1. rhombohedral AgIn(SO4)2 [#148]: r2SCAN in-plane (ab) electron effective mass 0.49 m_0, electron effective mass along [001] 0.52 m_0
2. monoclinic HfO2 [#12]: r2SCAN effective mass m_n* for electrons 5° away from [101] 0.86 m_0, b-axis electron effective mass 1.5 m_0, electron effective mass along [10−1] 1.9 m_0
3. monoclinic K3TeCl [#11]: r2SCAN+rVV10 effective mass m_n* for electrons 19° away from [101] 0.36 m_0, effective mass m_n* for electrons 21° away from [10−1] 0.44 m_0, b-axis electron effective mass 0.47 m_0
4. monoclinic Sr4NpN4 [#12]: r2SCAN+rVV10 conduction-band effective mass at 6° from the a axis 0.62 m_0, b-axis electron effective mass 0.74 m_0, electron effective mass along a direction 6° from the reciprocal axis c* 2.4 m_0